DFT results

We ran PBEsol on HSE06 geometries on an O vacancy (charge 0; 0.6 Å into the amorphous SiO2 from the interface; nearest its centre are Si at 1.2 Å, Si at 1.3 Å and O at 2.3 Å) in a stack of Si(110) with an overlayer of SiO2 (remark: atoms' shifts narrowly missed their lab check; one small model of the interface) and found that its initial-state Si 2p core-electron binding energy shift (ΔCEBE) induced by the defect on one atom lying 3.1 Å from its centre, the higher in value of 2 classes at that radius is 0.26 eV, its defect-induced Si 2p BE shift in the initial-state approximation (one atom, 3.2 Å from the defect center) is 0.10 eV, its initial-state Si 2p BE shift due to the defect for the atom with the lower of 2 distinct values 3.3 Å from its center is 0.02 eV, its initial-state Si 2p core-electron binding energy shift (ΔCEBE) induced by the defect on one atom lying 3.3 Å from its centre, the higher in value of 2 classes at that radius is 0.16 eV, its defect-induced O 1s BE shift in the initial-state approximation (one atom, 3.4 Å from the defect center) is -0.04 eV and its defect-induced O 1s BE shift in the initial-state approximation (one atom, 3.5 Å from the defect center) is 0.04 eV.